Simulation summary

| Compound | System | Functional | Remark | Result |
|---|---|---|---|---|
| a-InGaZnO4 | Zn atom (bonded to 4 O; 3.57 Å from the defect) at an O vacancy holding one H (charge -1; as H on metal; the missing O was bonded to 1 In, 1 Ga and 1 Zn; nearest metals In at 1.5 Å, Ga at 1.6 Å, Ga at 2.6 Å, Ga at 3.5 Å and Ga at 3.6 Å) | HSE06 on r2SCAN geometries | such values missed their lab check; a learned potential made the glass; the structure isn't a minimum in HSE06; metals trap two of the electrons, and in HSE06 such forms are almost never as stable as charge +1 | ⁶⁷Zn NQCC (C_Q) 22.6 MHz |
| amorphous In-Zn oxide (In:Zn = 1:1) | Zn atom (bonded to 4 O at 1.88 to 2.06 Å), defect-free, quenched sample 4 | HSE06 on r2SCAN geometries | such values missed their lab check; a learned potential made the glass | ⁶⁷Zn NQCC (C_Q) -32.5 MHz |
| amorphous Ga-Zn mixed oxide with a molar Ga-to-Zn ratio of 1:5 | Zn atom (bonded to 4 O at 1.96 to 2.00 Å), sample 2, generated by quenching, no defect introduced | r²SCAN | such values missed their lab check; a learned potential made the glass | ⁶⁷Zn NQCC (C_Q) -15.6 MHz; electric field gradient asymmetry parameter 0.80 |
| amorphous In-Ga-Zn oxide (In:Ga:Zn = 2:1:2) | Zn atom (bonded to 5 O at 1.91 to 2.35 Å), defect-free, quenched sample 2 | r²SCAN | such values missed their lab check; a learned potential made the glass | ⁶⁷Zn NQCC (C_Q) 16.3 MHz; electric field gradient asymmetry parameter 0.36 |
| amorphous indium gallium zinc oxide with an atomic ratio of In:Ga:Zn = 2:2:1 | Zn atom (bonded to 4 O at 1.99 to 2.05 Å), sample 7, generated by quenching, no defect introduced | r2SCAN with semicore states | such values missed their lab check; a learned potential made the glass | ⁶⁷Zn NQCC (C_Q) 12.9 MHz |
| amorphous indium gallium zinc oxide with an atomic ratio of In:Ga:Zn = 1:2:1 | Zn atom (bonded to 4 O; 3.80 Å from the defect) at an O vacancy (charge 0; the missing O was bonded to 2 Ga and 1 Zn; nearest metals Ga at 1.5 Å, Ga at 1.6 Å, Zn at 2.1 Å, Zn at 3.4 Å and Ga at 3.5 Å) | r²SCAN | such values missed their lab check; a learned potential made the glass | ⁶⁷Zn NQCC (C_Q) -16.2 MHz; electric field gradient asymmetry parameter 0.89 |
| amorphous In-Zn mixed oxide with a molar In-to-Zn ratio of 1:5 | Zn atom (bonded to 4 O; 2.71 Å from the defect) at interstitial H (charge -1; as a hydroxyl; nearest metals Zn at 2.4 Å, Zn at 2.5 Å, In at 2.6 Å, Zn at 2.7 Å and In at 2.9 Å) | r²SCAN | such values missed their lab check; a learned potential made the glass; it may ionize in a larger cell; metals trap two of the electrons, and in HSE06 such forms are almost never as stable as charge +1 | ⁶⁷Zn NQCC (C_Q) 28.1 MHz; electric field gradient asymmetry parameter 0.18 |
| amorphous In-Zn mixed oxide with a molar In-to-Zn ratio of 1:3 | Zn atom (bonded to 3 O; to 4 O without the defect; 1.81 Å from the defect) at an O vacancy (charge 0; the missing O was bonded to 1 In and 3 Zn; nearest metals Zn at 1.6 Å, Zn at 1.8 Å, In at 1.9 Å, Zn at 3.1 Å and Zn at 3.2 Å) | r²SCAN | such values missed their lab check; a learned potential made the glass; it may ionize in a larger cell | ⁶⁷Zn NQCC (C_Q) -18.4 MHz; electric field gradient asymmetry parameter 0.72 |